First-principles data

Formula	Space group	Method	Electron DOS mass mde [m0]	Effective DOS Nc (T = 300 K) [cm⁻³]	gap to the next-higher conduction band in the same spin channel [eV]	Density of states effective mass of holes [m0]	300 K effective density of valence-band states NV [cm⁻³]	Splitting between the top valence band and the next same-spin band [eV]
Li2AgF4	#15	r2SCAN meta-GGA	32	4.5e+21	0.00	24	2.9e+21	0.00